First-principles data

Calculations on Ti_Ga in GaAs (charge -1, spin 1, about Td symmetry, nucleus: As with 3 Ga at 2.42 to 2.43 Å and 1 Ti at 2.54 Å, 2.54 Å from the atom with the most spin, mean of 4 alike) with PBEsol on HSE06 geometries (remark: the isotropic part lacks core polarization; in a test radical the isotropic part was over 25% off the all-electron value) yield an isotropic ⁷⁵As hyperfine coupling a of -39.3 MHz and an axial ⁷⁵As hyperfine coupling b (A∥ = a + 2b) of -2.40 MHz.